Calculated properties

Crystal & Symmetry & Case & Method & Remark & Result & experiment \\
\hline
cubic Ba$_2$LaFeO$_6$ & No. 225 & neutral O$_{\mathrm{i}}$ center, supercell size: 30 atoms & DD-RSH-CAM & not the ground state & calculated largest gap near E$_F$ 1.419 eV; calculated energy gap between occupied and unoccupied states 1.419 eV; net spin magnetic moment per cell 9 Bohr magnetons; maximum site-projected spin moment 3.602 Bohr magnetons & - \\
ZrO2 & P42/nmc & - & DSH & - & calculated largest gap near E$_F$ 6.553 eV; calculated energy gap between occupied and unoccupied states 6.553 eV & band gap 5.8 eV (tetragonal) \\